1. NaMn5S8 (P1): DFT-r2SCAN hole mass (at 6° from a) 0.96 m_e, hole mass (at 11° from [01−1]) 6.5 m_e, hole mass (at 15° from [011]) 8.8 m_e
2. delafossite AgCrO2: r²SCAN+U hole mass (in the ab plane) 3.1 m_e
3. MgNi2O4 (C2/m): r²SCAN+U hole mass (along b) 1.8 m_e, hole mass (at 3° from the normal to the bc plane) 1.8 m_e, hole mass (at 3° from c) 3.2 m_e
4. Cs2LiMn(CN)6 (C2/m): DFT-r2SCAN hole mass (along b) 3.5 m_e, hole mass (at 16° from the normal to the ab plane) 4.5 m_e, hole mass (at 16° from a) 9.7 m_e
5. Cs6Br5 (C2/m): r²SCAN+rVV10 hole mass (at 3° from the normal to the bc plane) 1.9 m_e, hole mass (at 3° from c) 3.1 m_e, hole mass (along b) 3.9 m_e
6. Rb2Cu3Br8 (P-1): r²SCAN+rVV10 hole mass (at 10° from a) 1.4 m_e, hole mass (at 3° from b) 7.2 m_e
7. SrTiOsO6 (C2): DFT-r2SCAN hole mass (along b) 14 m_e, hole mass (at 5° from c) 23 m_e
8. MnCr3P6Te2O24 (P1): r²SCAN+U hole mass (at 6° from [1−11]) 15 m_e, hole mass (at 20° from [10−1]) 26 m_e
9. TlPdTc2O8 (P-1): DFT-r2SCAN hole mass (at 9° from b) 2.2 m_e, hole mass (at 17° from the normal to the ab plane) 10 m_e, hole mass (at 18° from a) 34 m_e
10. Ba3Sr2As3 (P6_3/mcm): r²SCAN+rVV10 hole mass (in the ab plane) 1.4 m_e, hole mass (along c) 2.8 m_e
11. KLiBiF6 (P-31c): DFT-r2SCAN hole mass (in the ab plane) 8.7 m_e
12. Rb2LiHg3F12 (R-3): DFT-r2SCAN hole mass (in the ab plane) 36 m_e, hole mass (along c) 14 m_e
13. K2Hg2NiBr8 (C2/m): r²SCAN+U+rVV10 hole mass (along b) 1.0 m_e, hole mass (at 2° from the normal to the bc plane) 13 m_e
14. Cs4RuO5 (C2): DFT-r2SCAN hole mass (at 13° from c) 7.9 m_e, hole mass (at 13° from the normal to the bc plane) 29 m_e
15. CuPtF6 (P-1): DFT-r2SCAN hole mass (at 17° from the normal to the ac plane) 24 m_e, hole mass (at 14° from a) 36 m_e
16. RbCl2F8 (C2/m): DFT-r2SCAN hole mass (along a) 4.2 m_e, hole mass (along b) 23 m_e
17. In2CrSnBr6 (P-1): r²SCAN+U+rVV10 hole mass (at 14° from [1−1−1]) 3.2 m_e, hole mass (at 25° from [11−1]) 6.7 m_e, hole mass (at 27° from the normal to the bc plane) 23 m_e
18. Cs3BiF7 (Cm): DFT-r2SCAN hole mass (along a) 6.0 m_e, hole mass (along b) 28 m_e
19. K2CrF8 (C2/m): DFT-r2SCAN hole mass (along b) 13 m_e, hole mass (along c) 37 m_e
20. Rb2KHg3F12 (P-1): DFT-r2SCAN hole mass (at 3° from [1−1−1]) 7.2 m_e, hole mass (at 10° from [110]) 19 m_e
21. MnPdF6 (R-3): r²SCAN+U hole mass (in the ab plane) 7.7 m_e, hole mass (along c) 11 m_e
22. RbOsV2O8 (P-1): DFT-r2SCAN hole mass (at 15° from the normal to the ac plane) 2.0 m_e, hole mass (at 14° from a) 6.8 m_e
23. TlBaFe2Br8 (P1): r²SCAN+U+rVV10 hole mass (along a) 8.2 m_e, hole mass (normal to the ac plane) 37 m_e